Simulation summary

hybrid DFT (HSE06) run on H interstitial near the amorphous ZrO₂/amorphous Al₂O₃ interface, amorphous Al₂O₃ layer, 0.3 Å away from interface 2, bonded to 1 oxygen when the charge is +1 and to 2 zirconium when it is -1 (remark: one site in one model; a metastable level; the H stays a proton, with its electrons on the stack's own atoms; this method missed its lab check) finished: 0/-1 CTL referenced to the VBM of amorphous ZrO₂ = 2.42 eV, CTL (0/-1) depth below the a-ZrO₂ CBM = 2.64 eV, 0/-1 CTL referenced to the VBM of amorphous Al₂O₃ = 2.03 eV, CTL (0/-1) depth below the a-Al₂O₃ CBM = 3.41 eV